DFT results

At the PBEsol molecular dynamics level, one impact of a neutral 25 eV Ne atom on initially adsorbate-free p(2×2) asymmetric-dimer Si(100) slab with F added at an areal density of 13.5 nm⁻² (vertical incidence, aimed 0.1 Å from the highest Si, line passing 1.30 Å from an F at z = +0.8 Å and 1.50 Å from an F at z = +0.6 Å (z up from the top), slab 0 K) (remark: not checked against measurements; one trajectory, not a mean) shows a kinetic energy of the reflected Ne of 5.51 eV and a share of its energy that the reflected Ne keeps of 22.0 %.